We ran DFT (r2SCAN) on InGeSbO$_6$ (P4$_2$nm) and found that its powder d is 0.51 pm/V, its largest d with pump and harmonic polarised alike is 0.84 pm/V and its Miller ratio is 0.016 pm/V.

We ran DFT (r2SCAN) on MoTiY$_2$O$_8$ (I$\bar{4}$) and found that its powder d is 5.34 pm/V, its largest d with pump and harmonic polarised alike is 7.30 pm/V and its Miller ratio is 0.113 pm/V.

We ran DFT (r2SCAN) on Ga$_4$B$_6$O$_{15}$ (R3) and found that its powder d is 1.05 pm/V, its largest d with pump and harmonic polarised alike is 1.30 pm/V and its Miller ratio is 0.188 pm/V.

When NbTaO$_5$ (Cc) is calculated with DFT (r2SCAN), the powder d is 7.92 pm/V, the largest d with pump and harmonic polarised alike is 15.9 pm/V and the Miller ratio is 0.116 pm/V.

We ran DFT (r2SCAN) on ordered BaHf$_{0.5}$Ti$_{0.5}$O$_3$ (P4mm) and found that its powder d is 4.67 pm/V, its largest d with pump and harmonic polarised alike is 5.55 pm/V and its Miller ratio is 0.087 pm/V.

We ran DFT (r2SCAN) on Mg$_3$BaGeN$_4$ (Cm) and found that its powder d is 10.4 pm/V, its largest d with pump and harmonic polarised alike is 20.5 pm/V and its Miller ratio is 0.108 pm/V.

When HgSrO$_2$ (R$\bar{3}$m) is calculated with DFT (r2SCAN), the powder d is 0.00 pm/V and the largest d with pump and harmonic polarised alike is 0.00 pm/V.

When Ag$_2$SiO$_3$ (P2$_1$2$_1$2$_1$) is calculated with DFT (r2SCAN), the powder d is 0.21 pm/V, the largest d with pump and harmonic polarised alike is 0.29 pm/V and the Miller ratio is 0.006 pm/V.